Within rev-vdW-DF2, O(ads) on Ru(0001) (remark: this method missed its lab check) is found to have a formation energy relative to H2O(g) and H2(g) of -0.63 eV.
MoO(C6H6)* on Mo(110) was studied in RPBE//rev-vdW-DF2 (remark: the same calculation in rev-vdW-DF2 missed its lab check), where its ΔE_form (ref. Mo(s), CH4(g), H2O(g), H2(g)) equals 6.02 eV.
interstitial hydrogen in amorphous InGaZnO4 (mean over 3 sites with 1 Ga around the site, Fermi level at the conduction band minimum, against ½H2) was studied in HSE06 (remark: a learned potential made the glass; not checked against measurements), where its defect formation energy for q = -1, with only the hydride counted at q = -1 equals 1.08 eV.